Simulation summary

When the reaction Si3H8* → SiH3SiHSiH3* + H* on Ru/Si-terminated CsCl-type RuSi(110) precovered with 1.2 dmbd per nm² (1.7 nm² cell, dmbd: 2,3-dimethylbutadiene) is calculated with r2SCAN+rVV10//rev-vdW-DF2 (remark: the same calculation in rev-vdW-DF2 missed its lab check on clean surfaces' barriers; the surface itself rearranges; the clean surface was searched harder than the layer; the clean surface's cell may differ in width), the ΔΔE_TS (covered − clean, each vs. gas phase) is 0.30 eV. We ran r2SCAN-D4/SMD//B3LYP-D4 on the aqueous cleavage of the Si-O bond of Si(SiH3)3-OH (a cluster model of silicon) by HF2⁻ (3 further explicit waters, etchant at 1 mol/L, associative path) (remark: this method missed its lab check; in ωB97M-V/SMD it lies below a neighboring minimum, so is no barrier from that side) and found that its G_rel of transition state 2 (H transfer and Si–O bond rupture, 25 °C, zero at the isolated reactants) is 36.8 kJ/mol. When a Cu-on-Hf substitution (Cu_Hf) in ZrHfO₄ (space group Pc) (net spin 3 μB at charge +2 and 4 μB at charge +1, in a metastable form at charge +1) is calculated with DFT (r2SCAN) (remark: the same atoms are lower as another defect; one charge is never the lowest (negative U); a lower electronic state was found; one charge would lose its carrier to a band; such energies were too low in their lab check), the E_em for electron capture at q = +2 (vertical, if radiative) is 2.90 eV. We ran r2SCAN on r2SCAN+rVV10 geometries on a surface Ru atom (bonded to H and 9 Ru, and to B of the adsorbate; level with the adsorbate-free surface's top heavy atom; one of 3 alike) beside the adsorbed product of the step BH3 → BH2* + H* on bare Ru(0001) (coverage 0.99 per nm²) (remark: the product may have lower forms) and found that its Bader atomic charge q(Ru) in the electronic ground state is 0.00 e, its Ru Bader charge (core-hole state, incl. hole charge) is -0.30 e and its max–min spread in initial-state Ru 3d5/2 chemical shifts among like atoms is 0.08 eV. We ran LAK on r2SCAN geometries on a Ga atom (bonded to 4 O; 3.88 Å from the defect) at interstitial H (charge -1; as H on metal; nearest metals Zn at 1.7 Å, Zn at 1.7 Å, Ga at 2.8 Å, Zn at 3.4 Å and Ga at 3.5 Å) in InGaZnO₄ with an amorphous structure (remark: such values missed their lab check; a learned potential made the glass; usually not the lowest form at this charge; includes a lasting rearrangement of the glass) and found that its quadrupole interaction constant C_Q of the ⁷¹Ga nucleus is -11.4 MHz. When Ce-substituted ZrO₂ with the tetragonal P42/nmc structure and an Ce cation fraction of 12.5% (stress-free, one quasi-random Zr28Ce4O64 cell) is calculated with hybrid DFT (HSE06) (remark: not checked against measurements), the one third of the trace of the optical dielectric tensor is 4.86. When the gas-phase ion-pair formation e⁻ + CF2=CFCH=CH2 → CF2CFCHCH⁺ (rearranged) + H⁻ + e⁻ (parent molecule: 1,1,2-trifluoro-1,3-butadiene) is calculated with PBE0-D3(BJ)//ωB97X-D3(BJ) (remark: not checked against measurements), the E_th (thermochemical, 0 K) is 11.25 eV. We ran RPBE//rev-vdW-DF2 on the Ir(111) surface reaction C4(star, ad) → CCC(ad) + C(ad) (star-C4: three bare carbon atoms around a fourth) (remark: not checked against measurements) and found that its reaction energy E_rxn, non-interacting separate adsorbates is -0.23 eV.